Computed values

[PET-MAD-S 1.6 (machine-learned potential)] trigonal Sb₂AlP₂As in No. 156 (remark: without LO-TO splitting): highest phonon wavenumber at q = 0 (without LO–TO splitting) = 520 cm⁻¹